formula	symmetry	case	theory	remark	result	measured
GaAl2BAs4	R3m	Sn-on-Ga substitution (Sn_Ga), 1 in 4	PBEsol	-	computed largest gap near EF 0.337 eV; computed ε(lowest unoccupied) − ε(highest occupied) 0.000 eV	-
SiGe	C2	neutral Ge vacancy (site 3 of 3), 30-atom cell, Ge-rich	HSE06	doubtful: it includes the strain energy of another functional's geometry	defect formation enthalpy ΔHf 3.90 eV	-
CoPt3	I4/mmm	(100) slab, 7.6 Å film	HSE06	doubtful: it includes the strain energy of another functional's geometry	specific surface energy 1.84 J/m2	-
SrMg5Y4	P4/mmm	neutral Mg vacancy (V_Mg) (site 3 of 3), 40-atom cell, from the pure elements	r²SCAN	-	defect formation enthalpy ΔHf 1.79 eV	-
HfZrMoZn	F-43m	neutral Mo vacancy, 32-atom cell	r²SCAN	-	electronic DOS in a window of about ±0.4 eV centered on the Fermi energy 0.766 states/eV per atom	-
MnRhSb	F-43m	(110) slab, 4.2 Å film	r²SCAN	-	net spin moment 1.42 Bohr magnetons per atom	-
ScPdGa	P-62m	-	PBEsol	-	formation energy from the elements -0.89 eV atom⁻¹	-
Co2Al5	P63/mmc	-	r2SCAN+rVV10	-	formation energy from the elements -0.41 eV atom⁻¹	formation enthalpy = -294 kJ/mol (ε)